A (11-20) film of AlB2 (about 8 Å thick, with Cd for the outermost Al) was studied in r2SCAN, where its DOS within ~0.2 eV of E$_F$ equals 0.208 states/eV per atom.
Ga$_2$Ir$_2$La (P4/nmm, No. 129) was studied in r2SCAN, where its average volume per atom equals 18.9 A^3/atom.